Computed values

amorphous Ga-Zn-O with Ga:Zn = 1:1, O atom (bonded to 2 Ga and 1 Zn; 2.90 Å from the defect) at an O vacancy holding one H (charge +1; as H on metal; the missing O was bonded to 2 Ga and 1 Zn; nearest metals Ga at 1.8 Å, Zn at 2.1 Å, Ga at 2.8 Å, Zn at 2.9 Å and Ga at 3.2 Å) by LAK on r2SCAN geometries (remark: such values missed their lab check; a learned potential made the glass) -> C_Q (e²qQ/h) of ¹⁷O 5.65 MHz
m-HfO₂, Liᵢ-Ti(Hf), charge 0, spin 1/2, about C1 symmetry, nucleus: O with 2 Hf at 2.04 to 2.12 Å, 1 Li at 2.10 Å and 1 Ti at 2.12 Å, 2.12 Å from the atom with the most spin by HSE06 -> ¹⁷O principal hyperfine coupling constant (smallest in magnitude) -2.82 MHz, ¹⁷O A-tensor eigenvalue of intermediate magnitude 4.81 MHz, ¹⁷O A-tensor eigenvalue of largest magnitude 4.86 MHz, core correction A_1c to the ¹⁷O Fermi-contact hyperfine coupling 0.83 MHz
beta-Ga2O3 (space group C2/m), Fe on Ga's site next to interstitial H, on the Ga site with 6 O neighbours at a mean 2.00 Å, net spin 5 μB at charge +1 and 4 μB at charge 0, in a metastable form at charge +1 by DD-r2SCAN (remark: such values missed their lab check) -> vertical emission energy for radiative electron capture at charge state +1 0.64 eV, optical ionization energy (vertical) for electron detrapping from charge 0 2.76 eV
Si0.5Ge0.5(100), with OH on each dimer's Si and H on its Ge, on alternate sides of the row, Cl atom (in Cl3Si; bonded to Si; one of 3 alike) of reacted SiHCl3 (split into Cl3HOSi (with OH from the slab, with no bond to the surface) and H (on Si)), coverage 0.82 per nm² by r2SCAN+rVV10 (remark: one random arrangement of the alloy; other products may be lower) -> Cl–Si bond length 2.04 Å, height relative to the topmost heavy atom of the surface before adsorption 2.0 Å
P on Si's site with added H near the interface of SiO2 on the polar faces of 4H-SiC, 0.8 Å into the 4H-SiC from interface 1, the Si face, (0001), of 4H-SiC against SiO2 by r²SCAN (remark: one site in one model; the same calculation in HSE06 missed its lab check) -> +2/+1 CTL referenced to the 4H-SiC VBM 0.42 eV
decomposition of Al(CH₃)₂* to Al(CH₃)* + CH₃* on D0₂₃-structured (I4/mmm) ZrAl₃(110) with Al termination by harmonic transition-state theory on rev-vdW-DF2 (remark: this method missed its lab check on barriers) -> base-10 logarithm of the forward reaction rate constant in s⁻¹ at 200 °C 12.6, base-10 logarithm of the forward reaction rate constant in s⁻¹ at 300 °C 12.7, base-10 logarithm of the forward reaction rate constant in s⁻¹ at 400 °C 12.7, log10 of the reverse rate constant in s⁻¹ at 300 °C, per site at unit coverages 10.9
amorphous Al₂SiO₅ network, reaction Al-O + HBr → Al-Br + H-O of one molecule with one Al-O bond, at one 1.91 Å bond picked as typical, with the attacked Al bonded to 6 O, and the leaving O to 3 Al at angles of 95° and 164° to the bond by r2SCAN+rVV10 (remark: a learned potential made the glass; the molecule falls apart with no barrier) -> calculated Γ-point electronic gap of the cell in the reaction's final state 4.42 eV
low-density amorphous structure of InGaZnO₄ at 4.75 grams per cubic centimetre, O vacancy holding two H (charge +2) by r²SCAN (remark: not checked against measurements; a learned potential made the glass; with the core hole its sign may differ; some sites include a lasting rearrangement of the glass) -> 1σ of ΔE_B(O 1s, initial state) over 8 sites, each averaged over O within 4 Å of the defect except hydroxyl O, referenced to those atoms without the defect 0.05 eV
ZnF₂ surface with (110) orientation, ligand transfer F* + Zn(CH3)2 → CH3* + ZnF(CH3), which hands CH3 to a top Zn atom (originally bonded to 5 F), 1.65 nm² cell by rev-vdW-DF2//r2SCAN+rVV10 (remark: r2SCAN+rVV10 missed its lab check on barriers) -> E_a from the adsorbed state 0.17 eV, energy of the transition state relative to the isolated reactants -0.44 eV, barrier for the reverse step, starting from the adsorbed products 0.08 eV, overall activation energy with desorption included, taken as the largest climb from any state to a later one 1.54 eV
(001)-oriented polar orthorhombic Hf₀.₅Zr₀.₅O₂ (space group Pca2_1) between short-circuited nitrogen-terminated TiN(111) electrodes, 8 cation planes thick, ordered alloy, rock-salt TiN strained to fit the film, abrupt single-domain model, polarization counted from cubic fluorite by r2SCAN+rVV10 (remark: not checked against measurements; an electrode reconstructed) -> ratio of the out-of-plane polarization in the middle of the film to that of the bulk 126 %
elementary step Rh(cyclo[CCHCHCHCH])(ads) → Rh(ads) + cyclo[CCHCHCHCH](ads) on the Rh(100) surface by optB88-vdW//rev-vdW-DF2 (remark: the same calculation in rev-vdW-DF2 missed its lab check; an adsorbate's ring lies on the surface, and has nearly left its metal; the saddle has no imaginary mode on a rigid slab) -> activation energy (E_a) relative to the adsorbed reactant state 0.50 eV
Nb (space group Im3̄m, no. 229), vacancy-mediated migration of potassium, on Nb's site, paired with a vacancy of Nb by PBEsol on r2SCAN geometries (remark: not checked against measurements) -> barrier to long-range 3D migration 1.43 eV, maximum saddle-point energy of the dopant-moving jumps, with the lowest dopant–vacancy pair as zero 1.43 eV, solute–vacancy binding energy (positive = attractive) 1.53 eV